DFT results

[TASK] lithium interstitial near the heterointerface of an amorphous Al2O3 film on amorphous InGa3Zn2O8, 0.6 Å into the amorphous Al2O3 from interface 2, bonded to 1 Al + 5 O at charge +1 (remark: one site in one model; shallow levels aren't counted): most stable charge state over the full E_F range of the a-InGa3Zn2O8 bandgap = 1 e